First-principles data

Compound & Case & Functional & Remark & Initial-state O 1s core-level shift (CLS) from the mean O binding energy in the defect-free film [eV] & O 1s binding energy shift in the initial-state approximation, relative to the same atom without the defect [eV] \\
\hline
a-InGaZnO4 at a low density of 5.24 g/cm³ & O atom (bonded to 1 In, 1 Ga and 1 Zn; 3.94 Å from the defect) at an O vacancy (charge +2; the missing O was bonded to 1 In and 2 Zn; nearest metals Zn at 2.2 Å, In at 2.4 Å, Zn at 3.0 Å, Ga at 3.1 Å and Ga at 3.2 Å) & DFT (r2SCAN) & not checked against measurements; a learned potential made the glass; without the cell's charged background, about 0.2 eV higher per unit of positive charge; with the core hole its sign may differ & -0.11 & -0.17 \\
amorphous multicomponent oxide with In, Ga and Zn cations in a mole ratio of 5:1:3 & O atom (bonded to 1 Ga and 2 Zn; 3.19 Å from the defect) at interstitial H (charge +1; as a hydroxyl; nearest metals Ga at 2.4 Å, Zn at 2.5 Å, Zn at 2.6 Å, Zn at 3.1 Å and Ga at 3.2 Å) & DFT (r2SCAN) & not checked against measurements; a learned potential made the glass; includes a lasting rearrangement of the glass; without the cell's charged background, about 0.2 eV higher per unit of positive charge; with the core hole its sign may differ & 0.39 & -0.01 \\
amorphous In-Ga-Zn oxide (In:Ga:Zn = 2:1:3) & O atom (bonded to 4 In; 3.05 Å from the defect) at interstitial H (charge -1; as H on metal; nearest metals Zn at 1.6 Å, Zn at 1.7 Å, In at 2.9 Å, In at 3.1 Å and Zn at 3.3 Å) & DFT (r2SCAN) & not checked against measurements; a learned potential made the glass; usually not the lowest form at this charge; without the cell's charged background, about 0.2 eV higher per unit of positive charge; with the core hole its sign may differ & 0.27 & 0.10 \\
amorphous multicomponent oxide with In, Ga and Zn cations in a mole ratio of 3:1:2 & O atom (bonded to 2 In and 2 Zn; 3.28 Å from the defect) at an O vacancy (charge +2; the missing O was bonded to 1 In, 1 Ga and 2 Zn; nearest metals Zn at 2.3 Å, In at 2.7 Å, Zn at 2.7 Å, Ga at 2.9 Å and Ga at 3.3 Å) & DFT (r2SCAN) & not checked against measurements; a learned potential made the glass; without the cell's charged background, about 0.2 eV higher per unit of positive charge; with the core hole its sign may differ & 0.06 & -0.03 \\
amorphous In-Ga-Zn oxide (In:Ga:Zn = 2:1:1) & O atom (bonded to 3 In and 1 Zn; 3.09 Å from the defect) at interstitial H (charge -1; as H on metal; nearest metals In at 1.7 Å, Zn at 2.3 Å, Ga at 3.0 Å, In at 3.4 Å and In at 3.4 Å) & DFT (r2SCAN) & not checked against measurements; a learned potential made the glass; usually not the lowest form at this charge; without the cell's charged background, about 0.2 eV higher per unit of positive charge; with the core hole its sign may differ & -0.10 & -0.37 \\
amorphous In-Ga-Zn oxide (In:Ga:Zn = 4:2:3) & O atom (bonded to 2 In and 2 Zn; 2.52 Å from the defect) at interstitial H (charge +1; as a hydroxyl; nearest metals Zn at 2.3 Å, Zn at 2.4 Å, Zn at 2.4 Å, In at 2.5 Å and Ga at 3.0 Å) & DFT (r2SCAN) & not checked against measurements; a learned potential made the glass; without the cell's charged background, about 0.2 eV higher per unit of positive charge; with the core hole its sign may differ & 0.44 & 0.09 \\
amorphous multicomponent oxide with In, Ga and Zn cations in a mole ratio of 1:2:1 & O atom (bonded to 1 In and 2 Ga; 3.63 Å from the defect) (the higher in shift of 2 such) at an O vacancy holding two H (charge 0; as two H on metals; the missing O was bonded to 1 Ga and 3 Zn; nearest metals Zn at 1.7 Å, Zn at 1.9 Å, Zn at 1.9 Å, Ga at 2.4 Å and In at 3.5 Å) & DFT (r2SCAN) & not checked against measurements; a learned potential made the glass; includes a lasting rearrangement of the glass; with the core hole its sign may differ & 0.15 & 0.04 \\
amorphous In-Ga mixed oxide with a molar In-to-Ga ratio of 1:1 & O atom (bonded to 1 In and 2 Ga; 3.32 Å from the defect) (the higher in shift of 2 such) at an O vacancy (charge +2; the missing O was bonded to 2 In and 1 Ga; nearest metals In at 2.1 Å, In at 2.7 Å, Ga at 3.0 Å, Ga at 3.1 Å and Ga at 3.2 Å) & DFT (r2SCAN) & not checked against measurements; a learned potential made the glass; includes a lasting rearrangement of the glass; without the cell's charged background, about 0.2 eV higher per unit of positive charge; with the core hole its sign may differ & 0.32 & 0.26 \\